DFT results

Task: estimate the r2SCAN+rVV10 result for Hf5N4 [R-3m].
Answer: density of states within about 0.4 eV of the Fermi level 0.400 states/eV per atom

Task: estimate the PBEsol result for the (11-20) surface of CaLaNi4Ge2 [P-6m2] (6.1 Å film) (remark: doubtful).
Answer: density of states within about 0.2 eV of the Fermi level 0.640 states/eV per atom

Q: What does r2SCAN give for a (110)-oriented surface of TiNb [P4/nmm] (9.2 Å film)?
A: The surface energy is 2.0 J/m2.

Task: estimate the optB86b-vdW result for Sb(Sn) in Pb4SnS4Se [C2] (1 in 5).
Answer: calculated gap between filled and empty levels 0.000 eV

Task: estimate the r2SCAN result for a (010)-oriented surface of calcium monoaluminate [P21/m] (5.7 Å film).
Answer: ionization energy 5.6 eV

Q: What does r2SCAN give for Sr2PdGa3 [P-6m2]?
A: The lattice constant a is 4.327 Å, the lattice constant c is 9.347 Å, the density is 5.378 g/cm³, the mean distance to the nearest neighbour is 2.792 Å and the shortest distance between two atoms is 2.498 Å.

Q: What does MS0 give for a neutral Sn vacancy in SnSi5C6 [P-4m2] (48-atom cell, from the pure elements) (remark: doubtful: it includes the strain energy of another functional's geometry)?
A: The formation energy is 4.0 eV.

Task: estimate the HSE06 result for a (001)-oriented surface of clinopyroxene manganese metagermanate (7.7 Å film) (remark: not the ground state).
Answer: largest spin moment on one atom 4.425 μB